Calculated properties

When the (102) surface plane of Ba2TaSbP2 in Pnma is calculated with r²SCAN+rVV10, the γ_surf is 0.7 J m⁻². We ran DFT (r2SCAN) on Hf8B4O3 in R-3m and found that its volume is 14 Å^3/atom. We ran r²SCAN+rVV10 on the (1-23) surface plane of Sc3Ge6SbTe12 in P-1 and found that its γ_surf is 0.4 J m⁻². We ran r²SCAN+U+rVV10 on Ni2V4MoO15 in C2/m and found that its calculated bandgap energy is 2.4 eV. We ran r²SCAN+rVV10 on RaHfTe3 in Cmcm and found that its volume is 34 Å^3/atom. When the (001) surface of AgZn2InSe4 in I-42m (sites: 1) is calculated with RPA, on RPBE's structures, the RPA adsorption energy of O is 2.19 eV, the RPA adsorption energy of S is 0.77 eV and the E_ads(O) − E_ads(S) (RPA) is 1.42 eV. We ran RPBE on the (001) surface plane of YPd4Cu6Au2 in Immm and found that its Ead of O using RPBE is 0.33 eV, its RPBE adsorption energy of CO is -1.02 eV and its ΔE(*O) − ΔE(*CO) (GGA-RPBE) is 1.35 eV. We ran the study of a defect in HSE06 (with r²SCAN's lattice and size correction) on Ag_Ba in BaSi2S5 in I-42d and found that its HSE06 donor charge transition level below the conduction band minimum is 3.30 eV, its acceptor transition level of the defect above the valence band maximum (HSE06) is 0.59 eV and its min(ET − EV, EC − ET) for the deepest defect level in HSE06 is 0.59 eV.